H atom transfer from adsorbed CH3CH to the Al-terminated Ni2Al3(10-11) surface, leaving CH3C* was studied in optB88-vdW//rev-vdW-DF2 (remark: not checked against measurements), where its reaction energy (each species adsorbed separately) equals -0.42 eV.

Within r2SCAN+rVV10//rev-vdW-DF2, the dissociation of Si3H8* into SiH3SiH2* and SiH3* on the Si-terminated NiSi2(111) slab precovered by PF3 at 1.7 per nm² (surface cell area 1.15 nm²) (remark: not checked against measurements; an adsorbed state may be short-lived) is found to have a reaction energy (each species adsorbed separately) of -1.28 eV.

the reaction NH3* → NH2* + H* on Ru(10-15) precovered with 1.8 acac per nm² (1.69 nm² cell, acac: acetylacetonate) was studied in optB88-vdW//rev-vdW-DF2 (remark: not checked against measurements), where its reaction energy (each species adsorbed separately) equals -0.24 eV.

the reaction CH3CH(CH3)O* → CH3CH(CH2)O* + H* on Si/Ti-terminated Ti5Si3(0001) was studied in r2SCAN+rVV10//rev-vdW-DF2 (remark: not checked against measurements; run without spin, with rev-vdW-DF2's change with spin added; the program warned about an electronic state), where its reaction energy (each species adsorbed separately) equals -0.67 eV.

Within ωB97M-V//r2SCAN+rVV10, the etch step (*AsH)(*Br)2GaBr → the surface without it + GaBr3(g) (GaBr3 leaving; once the site has reacted with 3 HBr) on pristine In0.5Ga0.5As(110) surface (1.46 nm² surface cell) (remark: not checked against measurements; the alloy is an ordered stand-in) is found to have a reaction energy (to the separated products) of 1.67 eV.

Within rev-vdW-DF2//r2SCAN+rVV10, the etch step (*Si)2(*SiCl)SiCl + Cl(g) → (*Si)(*SiCl)SiCl2 + *Si• (Cl• breaking the Si-Si back bond; biaxially strained by -2%) on Si(100)-(2×1), with one Cl on each dimer atom (1.14 nm² cell) (remark: not checked against measurements; its electronic state is in doubt; without the halogen atom's spin-orbit coupling) is found to have a reaction energy (from the separated reactants to the product) of -1.41 eV.

the reaction HCOOH* → HCO* + OH* on Rh(111) precovered with 1.3 (Cp) per nm² (1.57 nm² cell) was studied in rev-vdW-DF2 (remark: not checked against measurements), where its reaction energy (each species adsorbed separately) equals -0.18 eV.

Within optB88-vdW//rev-vdW-DF2, the reaction C2H4* → 2 CH2* on Al/Cu-terminated η2-CuAl(001) (axes b < c < a) (remark: not checked against measurements) is found to have a reaction energy (each species adsorbed separately) of 0.26 eV.